formula, case, functional, remark, Arrhenius Ea for molecular desorption at 250 °C [eV], log10 of the molecular desorption rate constant in s⁻¹ at 150 °C, log10 of the molecular desorption rate constant in s⁻¹ at 250 °C, log10 of the molecular desorption rate constant in s⁻¹ at 350 °C
amorphous SiO2 with 4.1 OH per nm², "bis(cyclopentadienyl)dimethylhafnium adsorbed on a full inhibitor layer of (dimethylamino)trimethylsilane (bound by SiMe3(NMe2) + H* → SiC3H9* + C2H7N; 2.8 per nm²), less one molecule per cell,, 1.45 nm² cell", transition-state theory on ωB97M-V//r²SCAN+rVV10, not checked against measurements; one patch of a glass that a learned potential made; the slab has a lower form; with estimated vibrations, 0.77, 8.6, 10.3, 11.5